Computed values

Formula  Symmetry  Case  Theory  Result
SiSe2  P6322, hexagonal  -  r²SCAN+rVV10  hole eff. mass (directional harmonic avg.) 0.747 mₑ
FeTaSc2  Imm2, orthorhombic  -  PBEsol+DMFT  largest persistent d-electron local moment in the paramagnet 0.199 μ_B; largest instantaneous d-shell magnetic moment 1.708 μ_B; effective mass enhancement 1.116
Sc2SiSe  R-3m, rhombohedral  +1.5% uniaxial strain along [11-20]  DFT (PBEsol)  density of states within about 0.2 eV of the Fermi energy 0.271 states/eV per atom; mean Fermi velocity ⟨vF⟩ 4.828 10⁵ m/s; energy relative to the unstrained structure 1.081 meV per atom; tension-positive uniaxial stress 1.238 GPa
CSe2  Pa-3, cubic  at 1.5 GPa  HSE06 hybrid DFT  calculated band gap 2.9 eV
PtCo8  I4/mmm, tetragonal  +1% uniaxial strain along [110]  MEAM (force field)  average volume per atom 12 A^3/atom
Zr2HfS5Te  P1, triclinic  P1 order with 44% unlike pairs  rev-vdW-DF2  average volume per atom 24 A^3/atom
GaAlZn2Au4La2  C222, orthorhombic  +1.8% shear strain between [100] and [010]  GAM  calculated band gap 0.0 eV
NiCo2Zr3Si3  P3m1, trigonal  -  DFT (PBEsol)  average volume per atom 16 A^3/atom
GdCoGe3  I4mm  on the lattice of LaCoGe3  DFT (PBEsol)  density of states within about 0.2 eV of the Fermi energy 0.421 states/eV per atom; near-EF spin polarization -17.04 %; maximum site-projected spin moment 6.925 μ_B
Zn3Be2Se3Te2  R3m, rhombohedral  -  r2SCAN meta-GGA  E_form -0.7 eV atom⁻¹
AlIn4P4Sb  Imm2, orthorhombic  at 1 GPa  HSE06 hybrid DFT  calculated direct band gap 1.103 eV; 50th-percentile optical transition energy 4.697 eV
Ti5Se4  I4/m, tetragonal  at 5 GPa  r2SCAN meta-GGA  density of states within about 0.2 eV of the Fermi energy 0.660 states/eV per atom